DFT results

AM05 gives FeZn<sub>2</sub>InN (P4/mmm) (remark: not the ground state) a net magnetic moment μ of 0.12 μB per atom. PBEsol predicts that VMnFe<sub>4</sub> (F-43m) (remark: doubtful) has a net magnetic moment μ of 1.53 μB per atom. PBEsol predicts that Ni<sub>4</sub>Au<sub>5</sub> (I4/mmm) has a net magnetic moment μ of 0.11 μB per atom. r2SCAN+SOC predicts that CoPd<sub>2</sub> (I4/mmm) has a net magnetic moment μ of 0.90 μB per atom. r2SCAN gives TiMnFePt (Pmmm) (uniaxially strained by +2.4% along [001]) (remark: doubtful) a net magnetic moment μ of 1.23 μB per atom. PBEsol gives Fe<sub>2</sub>Rh<sub>5</sub>Pt (I4/mmm) a net magnetic moment μ of 0.94 μB per atom. r2SCAN predicts that Rb<sub>3</sub>OsS<sub>4</sub> (I4/mmm) has a net magnetic moment μ of 0.14 μB per atom. PBEsol predicts that InCrFCl2 (P4/mmm) (spins 120° spiral) has a net magnetic moment μ of 0.00 μB per atom.